Simulation summary

| Crystal | Theory | Remark | Result |
|---|---|---|---|
| Al(CH3)ClF adsorbate on RuAl(100), Al-terminated | rev-vdW-DF2 | - | intra-adsorbate Al–Cl bond length 2.32 angstrom; intra-adsorbate Al–F bond length 1.85 angstrom |
| Al(CH3)3Cl_ads on cobalt (0001) | rev-vdW-DF2 | a bond is so stretched that an adsorbate may be little more than its pieces; some starts fell apart, so it may be short-lived | intra-adsorbate Al–Cl bond length 2.28 angstrom |
| AlCpCl adsorbed on Al/Sc-terminated Al3Sc(111) | rev-vdW-DF2 | some starts fell apart, so it may be short-lived | intra-adsorbate Al–Cl bond length 2.28 angstrom |
| Al(CH3)ClI adsorbed on the Al-terminated (110) surface of γ-TiAl | rev-vdW-DF2 | some starts fell apart, so it may be short-lived | intra-adsorbate Al–Cl bond length 2.42 angstrom; intra-adsorbate Al–I bond length 2.91 angstrom |